Simulation summary

InGaZnO$_{4}$ with an amorphous structure, O atom (bonded to 2 In and 2 Zn; 3.44 Å from the defect) at interstitial H (charge +1; as a hydroxyl; nearest metals Ga at 2.5 Å, Zn at 2.6 Å, Zn at 2.7 Å, In at 2.7 Å and Zn at 3.1 Å) by r2SCAN (remark: not checked against measurements; a learned potential made the glass; without the cell's charged background, about 0.2 eV higher per unit of positive charge; with the core hole its sign may differ) => initial-state O 1s binding-energy shift (relative to its element's mean in the defect-free film) 0.56 eV, initial-state O 1s binding-energy shift (relative to the same atom without the defect) 0.10 eV